Calculated properties

formula & case & theory & remark & result \\
\hline
rhombohedral indium(II) selenide & Na$_\text{i}$ center & r2SCAN+rVV10 with HSE06 band edges + a hydrogenic model with r2SCAN's band mass & a lower state may be missing & trap level E$_{t}$ − E$_{v}$ (+1/0) 1.14 eV; trap depth E$_{c}$ − E$_{t}$ (+1/0) 0.02 eV \\
aqueous cleavage of the Si-O bond of SiF2-O in the ring SiF2O(SiH2O)3 (a cluster model of SiO2) by HF with H3O⁺ & 3 further explicit waters, etchant at 1 mol/L, its parts already together, associative path & PBE0-D3(BJ)/SMD//B3LYP-D4 & this method missed its lab check & Gibbs energy of activation at 25 °C taken as the largest increase from the reactants or any preceding minimum 60.1 kJ mol⁻¹; log10(k$_{Eyring}$/s⁻¹) per bond at 25 °C with 1 mol/L pre-associated etchant 2.3 \\
As$_{2}$Se$_{3}$ in non-crystalline form & reaction As-As + H2O → As-OH + H-As of one molecule with one As-As bond, at one 2.52 Å bond picked for a low transition state, with the attacked As bonded to 2 Se and 1 As, and the leaving As to 2 Se and 1 As at angles of 86° and 96° to the bond & PBE0-D3(BJ) on r2SCAN+rVV10 geometries & the same calculation in r2SCAN+rVV10 missed its lab check on reaction energies; a learned potential made the glass; other bonds change too; includes a lasting rearrangement of the glass & Δ$_{r}$E relative to the infinitely separated molecule and glass, negative if exoergic 0.62 eV \\
interstitial O in a-InGaZnO$_{4}$ cooled at a rate of 270 K ps⁻¹ & at a site where it rests at charge 0 as a peroxide ion, with O bonded to Zn at 1.91 Å, Ga at 2.05 Å, and O bonded to Ga at 1.98 Å, Zn at 1.99 Å & DD-PBE0 & a learned potential made the glass; not checked against measurements, and a related check on crystals missed; a single hole may be bound too weakly; one site in one model & effective U parameter (correlation energy) 0.00 eV \\
alpha-quartz silicon(IV) oxide & Li$_\text{i}$ center, charge 0, spin 1/2, about C1 symmetry, nucleus: O with 2 Si at 1.60 to 1.65 Å, 1.65 Å from the atom with the most spin & r2SCAN on HSE06 geometries & this charge is never the stable one; its structure isn't quite that of the measured centre & ¹⁷O C$_{Q}$ -5.62 MHz; Voronoi spin population of the atom 0.032 electrons \\
Si$_{3}$N$_{4}$/Si(001) interface & Si atom (bonded to 1 H at 1.50 Å and 4 N at 1.78 to 1.91 Å; bonded to the added H; 1.5 Å into the amorphous Si3N4 from the interface) at interstitial H (charge -1; 1.1 Å into the amorphous Si3N4 from the interface) in a stack & r2SCAN ΔSCF on HSE06 geometries & atoms' shifts narrowly missed their lab check; one small model of the interface; the frozen core made Si's shifts 12% too large in test molecules & ΔE$_{B}$(Si 2p) relative to the same atom in the defect-free system -1.20 eV \\
IrF$_{4}$/Ir(211) & - & RPBE//rev-vdW-DF2 & the same calculation in rev-vdW-DF2 missed its lab check on binding energies; some starts fell apart, so it may be short-lived & ΔG$_{ads}$ (harmonic approximation, 200 °C, 10 Pa) -0.92 eV; ΔG$_{ads}$ (harmonic approximation, 300 °C, 10 Pa) -0.66 eV; ΔG$_{ads}$ (harmonic approximation, 400 °C, 10 Pa) -0.40 eV \\
dissociation of adsorbed SiH$_{3}$CH$_{3}$ into adsorbed SiH$_{2}$CH$_{3}$ and an adsorbed H atom on Si-terminated IrSi(011) (axes b < a < c) & - & r2SCAN+rVV10//rev-vdW-DF2 & the same calculation in rev-vdW-DF2 missed its lab check; the saddle has no imaginary mode on a rigid slab; it probably has a faster way to split; the saddle is mainly another motion than the bond's breaking & E$_{a}$ from the adsorbed reactant 0.07 eV; TS energy vs. gas-phase reactant -0.42 eV \\
unsupported (111) nanosheet comprising 8 cationic layers of m-Hf$_{0.5}$Zr$_{0.5}$O$_{2}$ (P21/c) & Hf and Zr in alternate planes, bare & r2SCAN+rVV10 & not checked against measurements & cation sublattice layer spacing L1–L2 (L1 at the surface, both faces averaged) 2.819 angstrom; cation sublattice layer spacing L2–L3 (L1 at the surface, both faces averaged) 2.830 angstrom; cation sublattice layer spacing L3–L4 (L1 at the surface, both faces averaged) 2.829 angstrom; cation sublattice layer spacing L4–L5 (L1 at the surface, both faces averaged) 2.828 angstrom \\
tetragonal (P42/nmc) HfO2 with Be on 3.12% of the cation sites and compensating vacancies on 1.56% of the O sites & clamped to the polar phase's (111) plane at 0% biaxial strain, in its own lowest orientation, one quasi-random Hf31BeO63 cell & GGA-PBEsol & not checked against measurements; the tetragonal cell is distorted, and is tetragonal only on average; the atoms moved further after the cell was relaxed, which leaves some stress & shortest lattice parameter of the pseudocubic cell 5.055 angstrom; intermediate pseudocubic lattice constant 5.067 angstrom; maximum pseudocubic lattice parameter 5.168 angstrom \\
PH3 adsorbed on Al/Ni-terminated NiAl(110) & - & RPBE//rev-vdW-DF2 & the same calculation in rev-vdW-DF2 missed its lab check & ΔE$_{ads}$ (negative for stable adsorption) -0.46 eV \\
α-AlF3(01-12) at its fivefold site & reaction Al(C2H5)3* → Al vacancy + Al(C2H5)3(g) at a top Al atom (originally bonded to 5 F), 1.92 nm² cell & HSE06-D3(BJ)//r2SCAN+rVV10 & not checked against measurements; a state may be metastable & energy to desorb the etch product 2.45 eV \\
monoclinic (P21/c) ZrO2 with Al on 12.5% of the cation sites and compensating vacancies on 3.12% of the O sites & stress-free, one quasi-random Zr28Al4O62 cell & r2SCAN+rVV10 & - & effective coordination number of Al 5.3; mean Al bond length 1.916 angstrom; effective coordination number of Zr 6.5; mean Zr bond length 2.128 angstrom; effective coordination number of O 3.2; mean O bond length 2.096 angstrom \\
MeSH adsorbed on Si0.5Ge0.5(100)-(2×1), with one H on each dimer atom & coverage 0.82 per nm², intact & ωB97M-V//r2SCAN+rVV10 & not checked against measurements; one random arrangement of the alloy & binding energy to the surface (negative if bound) -0.27 eV \\
*Mo(CO)$_{2}$ → *Mo(CO) + *CO on the Si-terminated (110) facet of Mo$_{3}$Si & - & harmonic transition-state theory on r2SCAN+rVV10//rev-vdW-DF2 & the same calculation in rev-vdW-DF2 missed its lab check on barriers; no saddle, as the path falls straight to the products & log10 of the rate constant of the forward reaction in s⁻¹ at 200 °C 7.7; log10 of the rate constant of the forward reaction in s⁻¹ at 300 °C 8.5; log10 of the rate constant of the forward reaction in s⁻¹ at 400 °C 9.0; log₁₀(k_−1/s⁻¹), reverse step, per site with θ = 1 for each reacting adsorbate, T = 300 °C 9.9 \\
vapor-phase abstraction reaction of IrH(CO)$_{4}$ with hydrogen atoms producing Ir(CO)$_{4}$ and H$_{2}$ & - & transition-state theory with Eckart tunneling on PBE0-D3(BJ)//ωB97X-D3(BJ) & not checked against measurements; strong spin-orbit coupling is left out & log10(k$_{∞}$/cm³ molecule⁻¹ s⁻¹) at 100 °C -10.2; log10(k$_{∞}$/cm³ molecule⁻¹ s⁻¹) at 200 °C -10.2; log10(k$_{∞}$/cm³ molecule⁻¹ s⁻¹) at 300 °C -10.1; log10(k$_{∞}$/cm³ molecule⁻¹ s⁻¹) at 400 °C -10.1 \\